- Mg₂Zn₃Te₅ in R3m: MACE-MPA-0 (machine-learned potential) cell volume per atom 32 Å^3/atom
- MgZnSi₂N₄ in Pc, uniaxial ε_[010] = +2.4%, ε⊥ = 0: vdW-DF2 electron effective mass m* 0.33 m0
- Pb₂HfTiO₆ in Fm-3m: DFT-HSE06 calculated min. direct gap 3.965 eV
- Ba₂ZrTiO₆ in P4/mmm: DFT-PBEsol cell length a 5.749 Å, cell parameter along the c axis 4.101 Å, density 6.245 g/cm3, average nearest-neighbor distance 2.174 Å, shortest Ti–X distance (X in the first shell) 1.967 Å, distance from Ti to its farthest first-shell neighbor 2.051 Å
- MgCd₂ZnO₄ in Pm: DFT-r2SCAN electron effective mass m* 0.19 m0
- MgZn2 in C2/m: DFT-PBE ΔHf 0.0 eV per atom; vs lab value: MgZn2 (MgZn2 type (C14), P63/mmc): formation enthalpy -32.7 kJ/mol, or -0.113 eV/atom (298 K)
- BaSnHf2O6 in Pmm2: SevenNet-0 (machine-learned potential) ΔHf -3.0 eV per atom
- titanium disilicide in Fm-3m: DFT-PBE electronic DOS in a window of about ±0.2 eV centered on the Fermi energy 1.076 states/eV per atom, mean magnitude of the group velocity on the Fermi surface 3.580 10⁵ m/s